Calculated properties

crystal & symmetry & theory & hole mass (harmonic mean over directions) [m_e] & shear modulus (Hill average) [GPa] & Young's modulus (Hill average) [GPa] & highest zone-centre vibration of the computed cell [cm⁻¹] & energy of mixing from Cs2NaLiTe2 and Cs2NaLiSe2 in the P-4m2 structure [meV/atom] & Poisson's ratio (Hill average) \\
\hline
orthorhombic Li$_{2}$Na$_{2}$Cs$_{4}$TeSe$_{3}$ & Fmm2, orthorhombic & DFT-PBEsol & 0.912 & 9.43 & 24.31 & 285.4 & 8.581 & 0.289 \\